[PBEsol] IrCu (space group P4/mmm): electronic DOS in a window of about ±0.4 eV centered on the Fermi energy = 1.337 states/eV per atom
[r²SCAN] tetragonal Hf₂GaSb₃ (space group P4̄m2), point defect Ge_Ga, 1 in 4: electronic DOS in a window of about ±0.4 eV centered on the Fermi energy = 0.339 states/eV per atom
[LAK] triclinic SnSi₂CGe₂ (space group P1): electronic DOS in a window of about ±0.4 eV centered on the Fermi energy = 0.102 states/eV per atom
[r²SCAN] B11 TiAg, point defect In_Ag, 6.25% In: electronic DOS in a window of about ±0.4 eV centered on the Fermi energy = 0.511 states/eV per atom
[PBEsol] orthorhombic TaNb₇N₈ (space group Fmm2): electronic DOS in a window of about ±0.4 eV centered on the Fermi energy = 0.120 states/eV per atom
[rev-vdW-DF2] trigonal Ag₂Cr₃Se₄S₂Te (space group P3): electronic DOS in a window of about ±0.4 eV centered on the Fermi energy = 0.462 states/eV per atom, spin polarization near E_F = 68.97 %, largest local magnetic moment (spin contribution) = 0.736 μ_B
[PBEsol] rhombohedral Li₄La₂TlIn (space group R3̄m), point defect Zn_Tl, 1 in 4: electronic DOS in a window of about ±0.4 eV centered on the Fermi energy = 0.444 states/eV per atom
[LDA] Ta2WVO8 (space group P2/m): electronic DOS in a window of about ±0.4 eV centered on the Fermi energy = 0.515 states/eV per atom, spin polarization near E_F = 26.43 %, largest local magnetic moment (spin contribution) = 1.163 μ_B
[LAK] monoclinic HfTiV₂O₈ (space group Pm): electronic DOS in a window of about ±0.4 eV centered on the Fermi energy = 0.106 states/eV per atom, spin polarization near E_F = 99.68 %, largest local magnetic moment (spin contribution) = 1.063 μ_B
[PBEsol] trigonal Si₃C₂Ge (space group P3m1), point defect As_Ge, 1 in 4: electronic DOS in a window of about ±0.4 eV centered on the Fermi energy = 0.244 states/eV per atom
[LDA] hexagonal Ni₂SbTe₂ (space group P6₃/mmc): electronic DOS in a window of about ±0.4 eV centered on the Fermi energy = 0.556 states/eV per atom
[PBEsol] tetragonal KLaMoO₄ (space group P4/nmm), point defect Ga_Mo, 1 in 4: electronic DOS in a window of about ±0.4 eV centered on the Fermi energy = 0.324 states/eV per atom, spin polarization near E_F = 52.72 %, net spin magnetisation per cell = 3.737 μ_B, largest local magnetic moment (spin contribution) = 0.539 μ_B
[PBEsol] PbSn (space group R-3m), In substituting for Pb, 1 in 16 (remark: doubtful: the k-mesh, or the interpolation on it, may be too coarse): electronic DOS in a window of about ±0.4 eV centered on the Fermi energy = 0.671 states/eV per atom
[rev-vdW-DF2] hexagonal TaWTe₄ (space group P6̄m2): electronic DOS in a window of about ±0.4 eV centered on the Fermi energy = 0.450 states/eV per atom
[LDA] triclinic Sn₆Ge₃Si₅ (space group P1), neutral point defect V_Sn (site 6 of 6), 28-atom cell: electronic DOS in a window of about ±0.4 eV centered on the Fermi energy = 0.259 states/eV per atom
[r²SCAN+D3(BJ)] CuS2 (space group Pa-3): electronic DOS in a window of about ±0.4 eV centered on the Fermi energy = 0.454 states/eV per atom
[PBEsol] L10 PtFe (space group P4/mmm), neutral point defect V_Fe, 32-atom cell (remark: not the ground state): electronic DOS in a window of about ±0.4 eV centered on the Fermi energy = 1.106 states/eV per atom, spin polarization near E_F = -1.01 %, net spin magnetisation per cell = 4.137 μ_B, largest local magnetic moment (spin contribution) = 2.945 μ_B
[r²SCAN] tetragonal CoCuAl₄ (space group P4/mmm): electronic DOS in a window of about ±0.4 eV centered on the Fermi energy = 0.509 states/eV per atom
[PBEsol] monoclinic SnGe (space group C2/m), point defect Si_Ge, under +4.5% of biaxial strain in the (010) plane, 10% Si: electronic DOS in a window of about ±0.4 eV centered on the Fermi energy = 0.419 states/eV per atom
[optB86b-vdW] monoclinic Hf₂Ta₃C₅ (space group C2/m): electronic DOS in a window of about ±0.4 eV centered on the Fermi energy = 0.272 states/eV per atom
[PBEsol] trigonal HfZrTiN₃ (space group P3m1), point defect W_Ti, 1 in 4: electronic DOS in a window of about ±0.4 eV centered on the Fermi energy = 0.351 states/eV per atom
[LDA] orthorhombic HfZrTi₂N₄ (space group Cmmm): electronic DOS in a window of about ±0.4 eV centered on the Fermi energy = 0.423 states/eV per atom
[PBEsol] tetragonal ZrTaC₂ (space group P4/mmm), neutral point defect V_Zr, 32-atom cell: electronic DOS in a window of about ±0.4 eV centered on the Fermi energy = 0.271 states/eV per atom
[PBEsol] orthorhombic tantalum trialuminide (space group Cmmm): electronic DOS in a window of about ±0.4 eV centered on the Fermi energy = 0.485 states/eV per atom
[LDA] hexagonal Ti₄AlGeC₂ (space group P6̄m2), under -1.2% of biaxial strain in the (0001) plane (on the ordered crystal's own axes): electronic DOS in a window of about ±0.4 eV centered on the Fermi energy = 0.405 states/eV per atom
[r²SCAN] Nb2CuAl (space group Pmmm), under -0.5% of biaxial strain in the (001) plane ({100} on the underlying tetragonal axes): electronic DOS in a window of about ±0.4 eV centered on the Fermi energy = 0.587 states/eV per atom
[PBE] LiOs2AgO6 (space group R32), C substituting for O (next to 1 Li and 2 Os), 1 in 24: electronic DOS in a window of about ±0.4 eV centered on the Fermi energy = 0.547 states/eV per atom
[PBE+D3(BJ)] trigonal TiPt₂Se₆ (space group P3̄m1): electronic DOS in a window of about ±0.4 eV centered on the Fermi energy = 0.298 states/eV per atom
[PW91] Mo2N (space group P63/mmc): electronic DOS in a window of about ±0.4 eV centered on the Fermi energy = 0.718 states/eV per atom
[LDA] ScTaGe4 (space group F222): electronic DOS in a window of about ±0.4 eV centered on the Fermi energy = 0.373 states/eV per atom
[r²SCAN] cubic Ag₃Ga (space group Pm3̄m), point defect Si_Ga, 1 in 8 (remark: doubtful): electronic DOS in a window of about ±0.4 eV centered on the Fermi energy = 0.334 states/eV per atom
[PBE] marcasite iron ditelluride, neutral point defect Teᵢ, 24-atom cell: electronic DOS in a window of about ±0.4 eV centered on the Fermi energy = 0.666 states/eV per atom, spin polarization near E_F = -3.51 %, net spin magnetisation per cell = 0.342 μ_B, largest local magnetic moment (spin contribution) = 0.368 μ_B